DFT results

Calculations on substitutional silicon on the phosphorus site in zinc blende InP (charge -1, atom: In with 1 Si at 2.53 Å and 3 P at 2.58 Å, 2.5 Å from the defect) with r2SCAN meta-GGA yield a ground-state partial charge on indium from Bader analysis of 0.65 e and a shift in the QTAIM atomic charge of In from its value in the defect-free crystal of -0.17 e.